DFT results

- Cd₂AgInS₄ in Cm: SCAN0 calculated band gap 2.06 eV
- K₂CdSnS₄ in I4̄, under an applied pressure of 1 GPa: mBEEF calculated band gap 2.58 eV; vs observed: K2CdSnS4 (monoclinic) at ambient pressure: band gap = 2.2 eV
- Rb₂AgNbO₄ in I4̄2m: TM calculated band gap 1.58 eV
- LiZrAsO₅ in C2/c: DFT-r2SCAN calculated band gap 4.45 eV
- Cs₄SiGeS₆ in Cm: DFT-PBEsol calculated band gap 2.45 eV
- BeLi₂Br₄ in I4̄2m: DFT-r2SCAN calculated band gap 5.79 eV
- TaW in Pmm2: DFT-r2SCAN calculated band gap 0.00 eV
- TaRu₅Si₄ in P4/mmm, +1.5% biaxial (110) strain at constant perpendicular cell length: DFT-HSE06 calculated band gap 0.00 eV